Calculated properties

Compound & Space group & System & Theory & Remark & Isotropic ¹³⁹La hyperfine coupling a [MHz] & Axial ¹³⁹La hyperfine coupling b (A∥ = a + 2b) [MHz] \\
\hline
hexagonal La2O3 & P-3m1 & Hf on La's site next to interstitial O, charge 0, spin 1/2, about Cs symmetry, nucleus: La with 7 O at 2.37 to 2.71 Å, 2.56 Å from the atom with the most spin, mean of 2 alike & DFT-HSE06 & this charge is never the stable one; the isotropic part lacks core polarization & -11.2 & 1.18 \\